Computed values

formula & space group & case & method & remark & result \\
\hline
AuNiBi2 & #164 & neutral Bi antisite on the Ni site, supercell size: 36 atoms & r2SCAN meta-GGA & - & density of states within about 0.4 eV of the Fermi level 0.428 states/eV per atom \\
TaPt4Zn3 & #123 & neutral Pt vacancy (next to 4 Pt, 4 Ta and 4 Zn), supercell size: 32 atoms & DFT (PBEsol) & - & density of states within about 0.4 eV of the Fermi level 0.365 states/eV per atom \\
YSc2Pt9 & #123 & - & r2SCAN+D3(BJ)+SOC & - & density of states within about 0.4 eV of the Fermi level 0.626 states/eV per atom \\
Ag4Zn2Al & #65 & substitutional Si on the Al site, substitution level 1/4 & SOGGA11 & doubtful & density of states within about 0.4 eV of the Fermi level 0.269 states/eV per atom \\
MgAuIn & #216 & substitutional Sn on the In site, substitution level 1/16 & DFT (PBEsol) & doubtful & density of states within about 0.4 eV of the Fermi level 0.428 states/eV per atom \\
Zr6IrSe2 & P-62m & - & DFT (PBEsol) & - & density of states within about 0.4 eV of the Fermi level 0.675 states/eV per atom \\
Ti6TlSnC2 & #225 & - & DFT (PBEsol) & - & density of states within about 0.4 eV of the Fermi level 0.871 states/eV per atom; shear modulus (Hill average) 81.93 GPa; Young's modulus (Hill average) 210.2 GPa; highest zone-centre vibration of the computed cell 647.1 cm⁻¹; energy of mixing from Ti3SnC and Ti3TlC in the Pm-3m structure -9.685 meV/atom; Poisson's ratio (Hill average) 0.283 \\
FeNi6Ge & #123 & - & rev-vdW-DF2 & - & density of states within about 0.4 eV of the Fermi level 0.857 states/eV per atom; spin polarisation near the Fermi level -33.22 %; largest spin moment on one atom 2.866 μB \\
Zr5Sn3Si & #193 & neutral Sn vacancy, supercell size: 36 atoms & DFT (PBEsol) & - & density of states within about 0.4 eV of the Fermi level 0.670 states/eV per atom \\
Ti2Pt2S3Se5 & #6 & - & r2SCAN+D3(BJ) & - & density of states within about 0.4 eV of the Fermi level 0.203 states/eV per atom \\
TaNb5Mo6 & C2/m & - & HISS & - & density of states within about 0.4 eV of the Fermi level 0.620 states/eV per atom \\
Pd3In & #221 & - & DFT-LDA & - & density of states within about 0.4 eV of the Fermi level 0.760 states/eV per atom \\